{"formula": "ordered Cu₂Zn₀.₅Cd₀.₅SnS₄", "sg": "C2, no. 5", "case": "-1% biaxial strain in the (001) plane", "xc": "HSE06", "unit-cell edge length a [Å]": 7.694, "lattice parameter b [Å]": 10.93, "unit-cell edge length c [Å]": 7.845, "crystallographic density Dx [g/cm³]": 4.660, "mean nearest-neighbor separation [Å]": 2.345, "minimum distance from Sn to its nearest neighbors [Å]": 2.399}
{"formula": "TaNb2Mo8", "sg": "C2/m", "case": "-1% biaxial strain in the (001) plane", "xc": "r2SCAN", "unit-cell edge length a [Å]": 13.03, "lattice parameter b [Å]": 4.456, "unit-cell edge length c [Å]": 7.010, "crystallographic density Dx [g/cm³]": 10.66, "mean nearest-neighbor separation [Å]": 2.704, "minimum distance from Nb to its nearest neighbors [Å]": 2.734}